DFT results

In2GaSbAs2 (#44) by GW (G0W0 from r²SCAN) => computed direct band gap 0.502 eV
SrCdO2 (#123) by RPA@r²SCAN => formation energy per atom -1.95 eV/atom
Sr4Ir4CdInSi2 (I4mm) by PET-OMat-S (machine-learned potential) => lowest zone-center optical phonon frequency (negative if imaginary) 46.86 cm-1
Sr2Ca2Mg2P2BiSb (#8) by HSE06 => formation energy per atom -1.08 eV/atom
BaScLiSSe2 (#63), (100) biaxial strain, ε = +2% by PBEsol => lowest zone-center optical phonon frequency (negative if imaginary) 62.65 cm-1, average ε∞ 7.207, isotropically averaged refractive index n(λ → ∞) 2.684
SrCo3AlGa (P63/mmc) by r²SCAN => crystallographic density Dx 6.129 g/cm³, mean nearest-neighbor separation 2.578 Å, lattice parameter a 5.469 Å, c-axis length 7.554 Å, average distance between Ga and its 6 nearest neighbours 2.462 Å, average distance between Al and its 6 nearest neighbours 2.462 Å
PtGaGe (#216) by HISS (remark: without LO-TO splitting) => ω_max(Γ) 170 cm-1
rock-salt InAs (Fm-3m), -1% biaxial strain in the (001) plane by HSE06 => lowest zone-center optical phonon frequency (negative if imaginary) 96.78 cm-1